Simulation summary

MnFe$_6$Al$_5$ (#65), -2% biaxial strain in the (001) plane
functional: PBEsol+DMFT
largest persistent d-electron local moment in the paramagnet: 2.183 Bohr magnetons
max. instantaneous d moment: 2.706 Bohr magnetons

Mn$_5$HgS$_4$Se$_2$ (#156)
functional: PBEsol+DMFT
largest persistent d-electron local moment in the paramagnet: 4.821 Bohr magnetons
max. instantaneous d moment: 4.840 Bohr magnetons

MnTaSe$_3$ (#11), at 1 GPa
functional: PBEsol+DMFT
largest persistent d-electron local moment in the paramagnet: 3.748 Bohr magnetons
max. instantaneous d moment: 3.889 Bohr magnetons

FeCoPb (P63/mmc)
functional: PBEsol+DMFT
largest persistent d-electron local moment in the paramagnet: 2.502 Bohr magnetons
max. instantaneous d moment: 2.695 Bohr magnetons

Mn2FeAl5 (Amm2)
functional: PBEsol+DMFT
largest persistent d-electron local moment in the paramagnet: 2.287 Bohr magnetons
max. instantaneous d moment: 2.755 Bohr magnetons

MnS2 (R-3m)
functional: PBEsol+DMFT
largest persistent d-electron local moment in the paramagnet: 2.815 Bohr magnetons
max. instantaneous d moment: 3.107 Bohr magnetons

Mo4Cr3WMn4Mg4 (P-43m)
functional: PBEsol+DMFT
largest persistent d-electron local moment in the paramagnet: 2.114 Bohr magnetons
max. instantaneous d moment: 2.820 Bohr magnetons

RhPd4Zn5 (P4/mmm), +3% uniaxial strain along [001], other dimensions held
functional: PBEsol+DMFT
largest persistent d-electron local moment in the paramagnet: 0.011 Bohr magnetons
max. instantaneous d moment: 0.996 Bohr magnetons
quasi-particle mass in units of the bare band mass: 1.018

CuAu-I-type PtMn
functional: PBEsol+DMFT
largest persistent d-electron local moment in the paramagnet: 3.754 Bohr magnetons
max. instantaneous d moment: 3.885 Bohr magnetons

Ti$_2$TaSi$_3$ (#65)
functional: PBEsol+DMFT
largest persistent d-electron local moment in the paramagnet: 0.126 Bohr magnetons
max. instantaneous d moment: 1.600 Bohr magnetons
quasi-particle mass in units of the bare band mass: 1.105

CrFe$_6$Ni$_7$ (#123), at 1.5 GPa
functional: PBEsol+DMFT
largest persistent d-electron local moment in the paramagnet: 2.193 Bohr magnetons
max. instantaneous d moment: 2.563 Bohr magnetons

Fe5Sn2Si (Cmmm)
functional: PBEsol+DMFT
remark: not the ground state
largest persistent d-electron local moment in the paramagnet: 2.259 Bohr magnetons
max. instantaneous d moment: 2.539 Bohr magnetons

Sn$_2$Cr$_3$S$_8$ (#12)
functional: PBEsol+DMFT
largest persistent d-electron local moment in the paramagnet: 3.123 Bohr magnetons
max. instantaneous d moment: 3.365 Bohr magnetons

HfVMo2N4 (P3m1), -1% biaxial strain in the (0001) plane
functional: PBEsol+DMFT
largest persistent d-electron local moment in the paramagnet: 0.437 Bohr magnetons
max. instantaneous d moment: 1.770 Bohr magnetons
quasi-particle mass in units of the bare band mass: 1.395

SrCuO2 (Cmcm), -3.6% uniaxial strain along [001]
functional: PBEsol+DMFT
largest persistent d-electron local moment in the paramagnet: 0.792 Bohr magnetons
max. instantaneous d moment: 0.921 Bohr magnetons

WTa$_2$Co (#166)
functional: PBEsol+DMFT
largest persistent d-electron local moment in the paramagnet: 0.314 Bohr magnetons
max. instantaneous d moment: 1.479 Bohr magnetons
quasi-particle mass in units of the bare band mass: 1.221

Sr$_2$PtCoSi$_2$ (#115), -1.6% biaxial strain in the (001) plane
functional: PBEsol+DMFT
largest persistent d-electron local moment in the paramagnet: 0.151 Bohr magnetons
max. instantaneous d moment: 1.376 Bohr magnetons
quasi-particle mass in units of the bare band mass: 1.116

LaCu$_3$O$_4$ (#223), at 8 GPa
functional: PBEsol+DMFT
largest persistent d-electron local moment in the paramagnet: 0.141 Bohr magnetons
max. instantaneous d moment: 0.640 Bohr magnetons
quasi-particle mass in units of the bare band mass: 1.322

CrFeB8 (Pmn21), at 8 GPa
functional: PBEsol+DMFT
largest persistent d-electron local moment in the paramagnet: 0.107 Bohr magnetons
max. instantaneous d moment: 1.762 Bohr magnetons
quasi-particle mass in units of the bare band mass: 1.143

MnPdNi (C2/m), at 5 GPa
functional: PBEsol+DMFT
largest persistent d-electron local moment in the paramagnet: 3.766 Bohr magnetons
max. instantaneous d moment: 3.883 Bohr magnetons

Hf$_8$NiCo$_3$ (#123), +2.25% biaxial strain in the (001) plane, other dimensions held
functional: PBEsol+DMFT
largest persistent d-electron local moment in the paramagnet: 0.694 Bohr magnetons
max. instantaneous d moment: 1.544 Bohr magnetons
quasi-particle mass in units of the bare band mass: 1.691

Hf$_2$FeSi (#38)
functional: PBEsol+DMFT
largest persistent d-electron local moment in the paramagnet: 0.345 Bohr magnetons
max. instantaneous d moment: 1.795 Bohr magnetons
quasi-particle mass in units of the bare band mass: 1.303

MoNi$_4$ (#166)
functional: PBEsol+DMFT
largest persistent d-electron local moment in the paramagnet: 0.339 Bohr magnetons
max. instantaneous d moment: 1.745 Bohr magnetons
quasi-particle mass in units of the bare band mass: 2.081

FePdS2 (P-6m2), -3% uniaxial strain along [0001], other dimensions held
functional: PBEsol+DMFT
largest persistent d-electron local moment in the paramagnet: 0.484 Bohr magnetons
max. instantaneous d moment: 1.728 Bohr magnetons
quasi-particle mass in units of the bare band mass: 1.474

MnCoGa (#107)
functional: PBEsol+DMFT
largest persistent d-electron local moment in the paramagnet: 3.014 Bohr magnetons
max. instantaneous d moment: 3.293 Bohr magnetons

Rh3ReAs4 (Pm)
functional: PBEsol+DMFT
largest persistent d-electron local moment in the paramagnet: 0.051 Bohr magnetons
max. instantaneous d moment: 1.193 Bohr magnetons
quasi-particle mass in units of the bare band mass: 1.054

TaTiW$_2$ (#225)
functional: PBEsol+DMFT
largest persistent d-electron local moment in the paramagnet: 0.137 Bohr magnetons
max. instantaneous d moment: 1.586 Bohr magnetons
quasi-particle mass in units of the bare band mass: 1.041

RhCo$_6$Pt (#123), -1.5% biaxial strain in the (100) plane
functional: PBEsol+DMFT
largest persistent d-electron local moment in the paramagnet: 0.818 Bohr magnetons
max. instantaneous d moment: 1.652 Bohr magnetons
quasi-particle mass in units of the bare band mass: 2.182

NbW3S4Se4 (P-6m2), -3% biaxial strain in the (0001) plane
functional: PBEsol+DMFT
largest persistent d-electron local moment in the paramagnet: 0.216 Bohr magnetons
max. instantaneous d moment: 1.705 Bohr magnetons
quasi-particle mass in units of the bare band mass: 1.078

V2Sn3S6Se4 (P3m1), +3% uniaxial strain along [11-20], other dimensions held
functional: PBEsol+DMFT
largest persistent d-electron local moment in the paramagnet: 1.088 Bohr magnetons
max. instantaneous d moment: 1.983 Bohr magnetons
quasi-particle mass in units of the bare band mass: 2.168

C$_{11}$H$_{15}$CuCl$_2$N$_2$O$_2$ (#1)
functional: PBEsol+DMFT
largest persistent d-electron local moment in the paramagnet: 0.042 Bohr magnetons
max. instantaneous d moment: 0.741 Bohr magnetons

FeNi$_5$ (#123)
functional: PBEsol+DMFT
largest persistent d-electron local moment in the paramagnet: 2.168 Bohr magnetons
max. instantaneous d moment: 2.568 Bohr magnetons